Calculated properties

Q: What does r2SCAN on r2SCAN+rVV10 geometries give for a freestanding (001)-oriented ZrO2 thin film 4 cation layers thick, cut from the ferroelectric orthorhombic Pca2_1 phase (polar axis ∥ c, H2O coverage of 2 per 27 Å² cell on each face, face signs from as-cut P) (remark: the same calculation in r2SCAN+rVV10 missed its lab check; the film left that phase as it relaxed, and what it became depends on the search; rough, as the bare film leaves this phase)?
A: The energy change from the bare film (per H2O taken up, negative if favorable) is -1.379 eV.